r²SCAN run on NiAg8In5 [Amm2], -1.5% biaxial strain in the (001) plane finished: N(E) within ~0.4 eV of EF = 0.317 states/eV per atom, elastic strain energy = 3.700 meV/atom, mean in-plane normal stress in the tension-positive convention = -2.138 GPa
r²SCAN run on Sc4ZrO [C2/c], +4.5% uniaxial strain along [100] finished: N(E) within ~0.4 eV of EF = 1.098 states/eV per atom, elastic strain energy = 14.56 meV/atom, longitudinal stress in uniaxial tension (+) or compression (−) = 5.122 GPa
PBEsol run on orthorhombic BaPb₆ [No. 63] finished: N(E) within ~0.4 eV of EF = 0.489 states/eV per atom
WC run on triclinic ordered PtS₁.₅Te₀.₅ [No. 2] finished: N(E) within ~0.4 eV of EF = 0.236 states/eV per atom
PBEsol run on rhombohedral HfNb₃O₈ [No. 166], biaxially strained by -2% in the (0001) plane finished: N(E) within ~0.4 eV of EF = 0.852 states/eV per atom, elastic strain energy = 5.839 meV/atom, mean in-plane normal stress in the tension-positive convention = -2.592 GPa
r²SCAN run on monoclinic TiV₃Co₄Ge₄ [No. 6] finished: N(E) within ~0.4 eV of EF = 0.763 states/eV per atom
WC run on Ta3HfO8 [I4/mmm] finished: N(E) within ~0.4 eV of EF = 0.910 states/eV per atom
r²SCAN run on Ba4La4Sb3As [Amm2] finished: N(E) within ~0.4 eV of EF = 0.988 states/eV per atom
r²SCAN run on monoclinic In₄SiS₃ [No. 13] finished: N(E) within ~0.4 eV of EF = 0.228 states/eV per atom, ΔE vs. I4/mmm order = 8.067 meV/atom
PBEsol run on tetragonal Ba₄CuAgAu₂O₈ [No. 139], external pressure of 5 GPa (remark: doubtful: the average over energy may be far from the value at the Fermi level itself, and can even change the other way) finished: N(E) within ~0.4 eV of EF = 0.600 states/eV per atom
r²SCAN run on triclinic C₂₀H₁₆Br₄FeS₈Se₈ [No. 2], biaxially strained by -2.4% in the (010) plane finished: N(E) within ~0.4 eV of EF = 0.108 states/eV per atom, near-EF spin polarization = -37.45 %, largest atomic spin magnetic moment = 3.793 μ_B
r²SCAN run on monoclinic Sc₆Se₅ [No. 12] finished: N(E) within ~0.4 eV of EF = 0.609 states/eV per atom, G_VRH = 38.29 GPa, Young's modulus (Voigt–Reuss–Hill average) = 98.74 GPa, νH = 0.289, polycrystalline longitudinal sound velocity = 5.233 km/s, transverse sound velocity vt of the polycrystalline aggregate = 2.849 km/s